First-principles data

Q: What does ωB97M-V/SMD//B3LYP-D4 with no outer waters give for [Pd(C₂H₇NO)(H₂O)₂]²⁺(aq) (square planar, singlet, ligand bound by 1 alcohol OH and 1 amine N, protonated at coordinated alcohol O; ligand, in any protonation state: ethanolamine)?
A: The Pd charge in Knizia's intrinsic atomic orbital scheme is 1.00 e, the intrinsic atomic orbital charge on the ethanolamine ligand is 0.61 e, the ⟨q_IAO⟩ of the H₂O ligands is 0.19 e and the intrinsic atomic orbital (IAO) charge of the most positive hydrogen is 0.453 e.

Q: What does ωB97M-V/SMD//B3LYP-D4 with no outer waters give for [Pd(C₆H₄N₃)(H₂O)₃]⁺ dissolved in water (square planar, singlet, ligand bound by 1 ring N; ligand, in any protonation state: benzotriazole)?
A: The Pd charge in Knizia's intrinsic atomic orbital scheme is 1.01 e, the intrinsic atomic orbital charge on the benzotriazole ligand is -0.51 e, the ⟨q_IAO⟩ of the H₂O ligands is 0.17 e and the intrinsic atomic orbital (IAO) charge of the most positive hydrogen is 0.449 e.

Q: What does ωB97M-V/SMD//B3LYP-D4 with no outer waters give for [Pd(C₂H₈N₂)(H₂O)₂]²⁺(aq) (square planar, singlet, ligand bound by 2 amine N; ligand, in any protonation state: ethylenediamine)?
A: The Pd charge in Knizia's intrinsic atomic orbital scheme is 0.93 e, the intrinsic atomic orbital charge on the ethylenediamine ligand is 0.72 e, the ⟨q_IAO⟩ of the H₂O ligands is 0.18 e and the intrinsic atomic orbital (IAO) charge of the most positive hydrogen is 0.449 e.